First-principles data

triclinic Sr7NiRu8F48 (space group P1, triclinic) by r2SCAN => ΔE_f -2.76 eV/atom
monoclinic BaWTeO5F2 (space group P21/c, monoclinic) by r²SCAN+rVV10 => ΔE_f -2.56 eV/atom